At the transition-state theory on rev-vdW-DF2//r2SCAN+rVV10 level, the reaction N-H* + Hf(NMe2)4 → N-Hf(NMe2)3* + HNMe2 (Hf(NMe2)4 = tetrakis(dimethylamido)hafnium) at a full inhibitor layer of butanoic acid (bound by nPrCOOH + NH2* → C4H7O2* + NH3; 4.3 per nm²), less one molecule per cell, on amorphous Si<sub>3</sub>N<sub>4</sub>, surface groups: 4.3 NH<sub>2</sub>/nm² + 4.3 NH/nm² (1.16 nm² periodic slab, gas held at 10 Pa) (remark: not checked against measurements; an unconfirmed saddle; its edge-sharing tetrahedra may be unusually reactive; one patch of a glass that a learned potential made; the separated products may be too high; the slab has a lower form; with estimated vibrations) shows a log10 of the net turnover frequency in s⁻¹ at 150 °C, neglecting competing reactions of -25.6, a log10 of the net turnover frequency in s⁻¹ at 250 °C, neglecting competing reactions of -21.9 and a log10 of the net turnover frequency in s⁻¹ at 350 °C, neglecting competing reactions of -19.4.
At the transition-state theory on optB88-vdW//r2SCAN+rVV10 level, the reaction [C6H5N]H* + Ru(EtCp)2 → [C6H5N]Ru(EtCp)* + EtCpH (Ru(EtCp)2 = bis(ethylcyclopentadienyl)ruthenium) at a full inhibitor layer of aniline (bound by aniline + OH* → C6H6N* + H2O; 3.6 per nm²) on wurtzite CoO(0001) with 5.7 bridging OH per nm² (a model of native cobalt oxide) (1.40 nm² periodic slab, gas held at 10 Pa) (remark: not checked against measurements; from a constrained structure, not a true saddle; the final products' energy is unknown; this method nearly closes the oxide's gap; with estimated vibrations) shows a log10 of the net turnover frequency in s⁻¹ at 150 °C, neglecting competing reactions of -54.3, a log10 of the net turnover frequency in s⁻¹ at 250 °C, neglecting competing reactions of -44.1 and a log10 of the net turnover frequency in s⁻¹ at 350 °C, neglecting competing reactions of -37.2.
According to transition-state theory on ωB97M-V//r2SCAN+rVV10, the reaction [C2H3O2]* + HfI4 → I* + [C2H3O2]HfI3 at a full inhibitor layer of acetic acid (bound by AcOH + OH* → C2H3O2* + H2O; 3.4 per nm²) on non-crystalline SiO<sub>2</sub> with 4.1 surface OH groups per square nanometer (1.45 nm² periodic slab, gas held at 10 Pa) (remark: not checked against measurements; one patch of a glass that a learned potential made; the slab has a lower form; with estimated vibrations) has a log10 of the net turnover frequency in s⁻¹ at 150 °C, neglecting competing reactions of -11.6, a log10 of the net turnover frequency in s⁻¹ at 250 °C, neglecting competing reactions of -6.9 and a log10 of the net turnover frequency in s⁻¹ at 350 °C, neglecting competing reactions of -4.2.
According to transition-state theory on r2SCAN+rVV10, the reaction HfCl4 → HfCl3* + Cl* at a full inhibitor layer of bis(dimethylamino)dimethylsilane (bound by SiMe2(NMe2)2 → SiC6H17N2* + ½ H2; 1.9 per nm²) on clean (0001) surface of ruthenium (1.57 nm² periodic slab, gas held at 10 Pa) (remark: not checked against measurements; an unconfirmed saddle; the inhibitors move aside, over an unknown barrier; the product can fall back, so it assumes a further step that takes 1 s; with estimated vibrations) has a log10 of the net turnover frequency in s⁻¹ at 150 °C, neglecting competing reactions of 4.0, a log10 of the net turnover frequency in s⁻¹ at 250 °C, neglecting competing reactions of 1.1 and a log10 of the net turnover frequency in s⁻¹ at 350 °C, neglecting competing reactions of -1.2.
According to transition-state theory on r2SCAN+rVV10, the reaction RuO4 → RuO4* (between the inhibitors) at a full inhibitor layer of benzenethiol (bound by PhSH → C6H5S* + ½ H2; 5.4 per nm²), less one molecule per cell, on clean (111) surface of copper (1.48 nm² periodic slab, gas held at 10 Pa) (remark: not checked against measurements; from a constrained structure, not a true saddle; the adsorbed precursor is ionized, so this holds only at about one per cell; the inhibitors move aside, over an unknown barrier; the top may be a constrained point on the way into the layer; with estimated vibrations) has a log10 of the net turnover frequency in s⁻¹ at 150 °C, neglecting competing reactions of 2.2, a log10 of the net turnover frequency in s⁻¹ at 250 °C, neglecting competing reactions of 1.9 and a log10 of the net turnover frequency in s⁻¹ at 350 °C, neglecting competing reactions of 1.8.
At the transition-state theory on optB88-vdW//r2SCAN+rVV10 level, the reaction O-H* + MoO2Cl2 → O-MoO2Cl* + HCl at a full inhibitor layer of hexanethiol (bound by HexSH + OH* → C6H13S* + H2O; 4.5 per nm²) on non-crystalline Al<sub>2</sub>O<sub>3</sub> with 7.2 surface OH groups per square nanometer (1.11 nm² periodic slab, gas held at 10 Pa) (remark: not checked against measurements; one patch of a glass that a learned potential made; the slab has a lower form; with estimated vibrations) shows a log10 of the net turnover frequency in s⁻¹ at 250 °C, neglecting competing reactions of -10.2, a log10 of the net turnover frequency in s⁻¹ at 400 °C, neglecting competing reactions of -8.0 and a log10 of the net turnover frequency in s⁻¹ at 550 °C, neglecting competing reactions of -6.6.
According to transition-state theory on rev-vdW-DF2//r2SCAN+rVV10, the reaction [C2H3O2]* + MoCl5 → Cl* + [C2H3O2]MoCl4* at a full inhibitor layer of acetic acid (bound by AcOH → C2H3O2* + ½ H2; 5.6 per nm²) on bare TiN(100) (1.78 nm² cell, gas at 10 Pa) (remark: not checked against measurements; each molecule is taken to wait as the bound ion; from a constrained structure, not a true saddle; its electronic state is in doubt; the adsorbed precursor is ionized, so this holds only at about one per cell; the product can fall back, so it assumes a further step that takes 1 s; with estimated vibrations) has a log10 of the net turnover frequency in s⁻¹ at 250 °C, neglecting competing reactions of -7.0, a log10 of the net turnover frequency in s⁻¹ at 400 °C, neglecting competing reactions of -8.6 and a log10 of the net turnover frequency in s⁻¹ at 550 °C, neglecting competing reactions of -9.7.
According to transition-state theory on r2SCAN+rVV10, the reaction Hf(NMe2)4 → HfC8H24N4(H)* (in which the surface's O-H bond parts, with what it took from the surface in brackets; Hf(NMe2)4 = tetrakis(dimethylamido)hafnium) at a full inhibitor layer of methanesulfonic acid (bound by MeSO3H + OH* → CH3SO3* + H2O; 4.2 per nm²), less one molecule per cell, on non-crystalline HfO<sub>2</sub> with 6.7 surface OH groups per square nanometer (1.19 nm² periodic slab, gas held at 10 Pa) (remark: not checked against measurements; one patch of a glass that a learned potential made; the product can fall back, so it assumes a further step that takes 1 s; the reference layer relaxed to a lower form; with estimated vibrations) has a log10 of the net turnover frequency in s⁻¹ at 150 °C, neglecting competing reactions of -7.4, a log10 of the net turnover frequency in s⁻¹ at 250 °C, neglecting competing reactions of -9.9 and a log10 of the net turnover frequency in s⁻¹ at 350 °C, neglecting competing reactions of -11.7.
According to transition-state theory on HSE06-D3(BJ)//r2SCAN+rVV10, the reaction O-[C6H11]* + Ru(EtCp)2 → O-Ru(EtCp)* + [C6H11]EtCp* (Ru(EtCp)2 = bis(ethylcyclopentadienyl)ruthenium) at a full inhibitor layer of 3-hexyne (bound by hexyne + H* → C6H11*; 3.0 per nm²) on m-ZrO<sub>2</sub>(-111) hydroxylated with 4.5 bridging OH nm⁻² (1.33 nm² periodic slab, gas held at 10 Pa) (remark: not checked against measurements; from a constrained structure, not a true saddle; the final products' energy is unknown; with estimated vibrations) has a log10 of the net turnover frequency in s⁻¹ at 150 °C, neglecting competing reactions of -95.7, a log10 of the net turnover frequency in s⁻¹ at 250 °C, neglecting competing reactions of -77.8 and a log10 of the net turnover frequency in s⁻¹ at 350 °C, neglecting competing reactions of -65.6.
At the transition-state theory on r2SCAN+rVV10 level, the reaction SiCl4 → SiCl3* + Cl* on adsorbate-free Si<sub>0.5</sub>Ge<sub>0.5</sub>(100) with p(2×2) dimer buckling (1.22 nm² periodic slab, gas held at 10 Pa) (remark: this method missed its lab check on sticking probabilities; a by-product's leaving isn't counted; a lower path may exist; one random arrangement of the alloy; the saddle covers only part of the step; with estimated vibrations) shows a log10 of the net turnover frequency in s⁻¹ at 150 °C, neglecting competing reactions of -0.2, a log10 of the net turnover frequency in s⁻¹ at 250 °C, neglecting competing reactions of 0.1, a log10 of the net turnover frequency in s⁻¹ at 350 °C, neglecting competing reactions of 0.3 and a log10 of the net turnover frequency in s⁻¹ at 450 °C, neglecting competing reactions of 0.4.
According to transition-state theory on r2SCAN+rVV10, the reaction SiMe3(NMe2) → C5H14NSi* + H* (by C-H scission, on the surface's metal atoms; SiMe3(NMe2) = (dimethylamino)trimethylsilane) on W(110), with half a layer of O in threefold hollows (2×1) (1.13 nm² cell, gas at 10 Pa) (remark: this method missed its lab check on sticking probabilities; a lower path may exist; assumes that the H is carried off) has a log10 of the net turnover frequency in s⁻¹ at 150 °C, neglecting competing reactions of 4.4, a log10 of the net turnover frequency in s⁻¹ at 250 °C, neglecting competing reactions of 4.1, a log10 of the net turnover frequency in s⁻¹ at 350 °C, neglecting competing reactions of 3.7 and a log10 of the net turnover frequency in s⁻¹ at 450 °C, neglecting competing reactions of 3.3.
According to transition-state theory on r2SCAN+rVV10, the reaction O-H* + Ru(PhEt)(Et-chd) → O-Ru(PhEt)(Et-chd·H)* (Ru(PhEt)(Et-chd) = (1-ethyl-1,4-cyclohexadiene)(ethylbenzene)ruthenium) on Cu<sub>2</sub>O(100) with 5.6 bridging OH/nm² (model of native copper oxide) (1.43 nm² periodic slab, gas held at 10 Pa) (remark: this method missed its lab check on sticking probabilities; a lower path may exist; crowded by its periodic images; the product can fall back, so it assumes a further step that takes 1 s) has a log10 of the net turnover frequency in s⁻¹ at 150 °C, neglecting competing reactions of -9.9, a log10 of the net turnover frequency in s⁻¹ at 250 °C, neglecting competing reactions of -11.1, a log10 of the net turnover frequency in s⁻¹ at 350 °C, neglecting competing reactions of -11.8 and a log10 of the net turnover frequency in s⁻¹ at 450 °C, neglecting competing reactions of -12.4.